{"formula": "PbBi₂Se₂S₂", "sg": "R-3m, rhombohedral", "xc": "r2SCAN+rVV10", "atomic volume [Å³ per atom]": 27.5}
{"formula": "Y₂NiSi", "sg": "Amm2, orthorhombic", "xc": "r²SCAN", "atomic volume [Å³ per atom]": 21.4}
{"formula": "Mg3Zr", "sg": "P4/nmm", "xc": "r²SCAN", "atomic volume [Å³ per atom]": 22.8}
{"formula": "MnTaSe₄", "sg": "C2/m, monoclinic", "xc": "r2SCAN+rVV10", "atomic volume [Å³ per atom]": 22.4}
{"formula": "La₂Ir₂Al", "sg": "Immm, orthorhombic", "xc": "r²SCAN", "atomic volume [Å³ per atom]": 22.4}
{"formula": "YMn₆Al₆", "sg": "Imm2, orthorhombic", "xc": "r²SCAN", "atomic volume [Å³ per atom]": 15.6}
{"formula": "C₉H₁₁MnN₉O₂", "sg": "C2/c, monoclinic", "xc": "r2SCAN+rVV10", "atomic volume [Å³ per atom]": 9.6}
{"formula": "Ca2CuAu2", "sg": "Immm", "xc": "r²SCAN", "atomic volume [Å³ per atom]": 22.2}